DFT results

vdW-DF-cx predicts that SnTa (I4/mmm, tetragonal) has a density of states N(E) averaged over approximately EF ± 0.2 eV of 0.793 states/eV per atom and an average vF of 3.876 10⁵ m/s. WC gives Nb₄Ta₅ (I4/mmm, tetragonal) (+3% uniaxial strain along [001]) a density of states N(E) averaged over approximately EF ± 0.2 eV of 1.435 states/eV per atom.